Calculations on the recoil ejection of F from the surface of fluorinated m-HfO2(-111) (18.3 F/nm²) (outermost F coordinated to 1 Hf of the surface, kicked straight out along the normal, lateral cell area 1.31 nm², 0 K) with RPBE on r²SCAN geometries (remark: not checked against measurements) yield an unrelaxed binding energy of F (cost of removal as a neutral atom, all atoms fixed) of 6.79 eV. With PBEsol on r²SCAN geometries, we obtain for the recoil ejection of H from the surface of H/Si(110) (initially one H atop each surface Si) with 4.8 × 10¹⁴ cm⁻² of added HF (1.25 nm² slab at 0 K, H launched along the outward normal from 0.05 Å below the top atom, 1 bond to substrate Si) (remark: the same calculation in r2SCAN missed its lab check on differences between elements' cohesive energies) an unrelaxed binding energy of H (cost of removal as a neutral atom, all atoms fixed) of 3.85 eV.